* orthorhombic Sc2SiAl (space group Pmma, orthorhombic): DFT-PBEsol volume per atom 17.9 Å³ per atom
* tetragonal InGa2AlP4 (space group P-42m, tetragonal), biaxially strained by -0.5% in the (001) plane: DFT-PBEsol volume per atom 21.3 Å³ per atom